Calculated properties

r2SCAN+rVV10 run on melt-quenched amorphous C₆₀H₄₀ (ρ = 1.812 g/cm³) (remark: a learned potential made the glass) finished: Cahill–Pohl κ_min at 300 K = 1.8 W/(m K), Cahill-Pohl minimum thermal conductivity at high temperature = 2.9 W/(m K), longitudinal wave velocity = 9.20 km s⁻¹, transverse sound velocity = 4.99 km s⁻¹